{"compound": "Ca2SrMgSi2", "space_group": "#14", "method": "PBEsol0", "calculated max. energy gap near E_F [eV]": 1.215, "calculated HOMO-LUMO gap [eV]": 1.215}